First-principles data

Crystal  Symmetry  Theory  DMC cohesive energy [eV per atom]
AsSeSi  C2/m  diffusion Monte Carlo on cohesion (with LDA's fixed nodes)  3.63
HK3O8Se2  C2/c  diffusion Monte Carlo on cohesion (with LDA's fixed nodes)  3.70
CCl2N2Sr2  C2/m  diffusion Monte Carlo on cohesion (with LDA's fixed nodes)  5.13
Ba2Mg3H10  C2/m  diffusion Monte Carlo on cohesion (with LDA's fixed nodes)  2.61
Al2S4Sr  Fddd  diffusion Monte Carlo on cohesion (with LDA's fixed nodes)  4.683
Al2Ba5O13Y2Zr  P63/mmc  diffusion Monte Carlo on cohesion (with LDA's fixed nodes)  6.37
Sr2SiS4  P21/m  diffusion Monte Carlo on cohesion (with LDA's fixed nodes)  4.66
Mg2Sb2Sr  P-3m1  diffusion Monte Carlo on cohesion (with LDA's fixed nodes)  2.96
Cs2SiS3  C2/m  diffusion Monte Carlo on cohesion (with LDA's fixed nodes)  3.87
Be2Si2As3P  C2  diffusion Monte Carlo on cohesion (with LDA's fixed nodes)  3.85
Ba3O5Si  I4/mcm  diffusion Monte Carlo on cohesion (with LDA's fixed nodes)  5.85
Mg2P2Sr  P-3m1  diffusion Monte Carlo on cohesion (with LDA's fixed nodes)  3.42
AsP  R3m  diffusion Monte Carlo on cohesion (with LDA's fixed nodes)  3.02
Al3NO3  R-3m  diffusion Monte Carlo on cohesion (with LDA's fixed nodes)  6.22
K2B2S7  C2/c  diffusion Monte Carlo on cohesion (with LDA's fixed nodes)  3.90
Ca2HN  R-3m  diffusion Monte Carlo on cohesion (with LDA's fixed nodes)  3.62
Al3N5Sr3  P-1  diffusion Monte Carlo on cohesion (with LDA's fixed nodes)  4.88
F3Mg3N  Pm-3m  diffusion Monte Carlo on cohesion (with LDA's fixed nodes)  4.55
Al2CS  I-42d  diffusion Monte Carlo on cohesion (with LDA's fixed nodes)  5.16
BaI3Rb  R-3  diffusion Monte Carlo on cohesion (with LDA's fixed nodes)  3.34
RbS3Sb  P21  diffusion Monte Carlo on cohesion (with LDA's fixed nodes)  3.13
BaCa2P2  P-3m1  diffusion Monte Carlo on cohesion (with LDA's fixed nodes)  3.81
BLiSi  P63mc  diffusion Monte Carlo on cohesion (with LDA's fixed nodes)  4.15
B2Ba3O6  R-3c  diffusion Monte Carlo on cohesion (with LDA's fixed nodes)  6.14